Computed values

We ran PBE+D3(BJ) on Nb2S3Se [P3m1] and found that its a-axis lattice constant is 3.329 Å and its c-axis lattice parameter is 11.68 Å.
We ran GGA-PBE on Zr2HfPbSi2O12 [C2] (remark: doubtful: the cell and its end members may not have kept one structure) and found that its mixing energy relative to ZrHfSiO6 and ZrPbSiO6 in the P2 structure is 0.522 meV atom⁻¹.
When ScNbSi2 [Pmn2_1] is calculated with GGA-PBE (remark: doubtful: it includes the strain energy of another functional's geometry), the formation energy is -0.74 eV/atom.
When FePtNi2 [Pmmm] is calculated with DFT-LDA, the total magnetic moment per atom is 1.06 μB/atom.
When CeFeSi [P4/nmm] is calculated with GGA-PBE, the average volume per atom is 18.2 A^3/atom.
Experiment gives InP (zincblende, F-43m) a work function of 4.65 eV. We ran GGA-PBE on the (10-10) face of indium monophosphide [P6_3/mmc] (6.7 Å thick film) and found that its vacuum work function is 5.25 eV.
We ran GGA-PBEsol on neutral interstitial Ge in Ge3Si3N8 [P-6] (28-atom supercell) and found that its calculated largest gap near E_F is 2.624 eV and its calculated energy separation between the highest filled and lowest empty states is 0.162 eV.
We ran DFT-LDA on Fe2Ni2Tl2TeS3 [C2] (remark: not the ground state) and found that its total magnetic moment per atom is 0.40 μB/atom.
We ran r²SCAN on La3Al11 [C2/m] and found that its average DOS within approximately ±0.4 eV of the Fermi level is 0.342 states/eV per atom.
We ran PET-OMat-S+D3(BJ) (machine-learned potential) on a sheet of In2GaAl3Te6 (remark: doubtful: the cell and its end members may not have kept one structure) and found that its mixing energy relative to isostructural GaAlTe2 and InAlTe2 sheets is -0.210 meV atom⁻¹.
Experimentally, CdTe (F-43m) has an ionisation energy of 5.9 eV (photoemission threshold). When the (11-20) face of wurtzite cadmium(II) telluride (9.3 Å thick film) is calculated with PBE+D3(BJ), the ionization potential (IP) is 5.42 eV.
We ran DFT-LDA on a Ga-for-Si substitution (site 4 of 4) in HfSi2N4 [Pm] (doped with 25% gallium) and found that its a-axis lattice constant is 7.688 Å, its lattice parameter b is 3.046 Å, its c-axis lattice parameter is 7.671 Å, its mean distance between the dopant and its 4 nearest neighbours is 1.918 Å and its change in average atomic volume is 2.344 %.
We ran GGA-PBE on a neutral S-site vacancy in MoSBr [F-43m] (24-atom supercell) and found that its average outward breathing displacement of the defect's nearest neighbours is -0.075 Å and its maximum displacement of a host atom from its unrelaxed position is 0.101 Å.
When Cu3Au-type PdCu3 is calculated with WC (remark: doubtful: it includes the strain energy of another functional's geometry), the formation energy is -0.09 eV/atom.
When a Sn-for-P substitution (site 2 of 5) in Ga4Al4P5As3 [Cm] (substitution level 1/10) is calculated with DFT-LDA (remark: doubtful: it includes the strain energy of another functional's geometry), the energy of substitution is 2.31 eV.
When a (010) film of CoCuSi2 (about 12 Å thick (on the ordered crystal's own axes), with Pd for the outermost Cu) is calculated with GGA-PBE, the vacuum work function is 4.24 eV.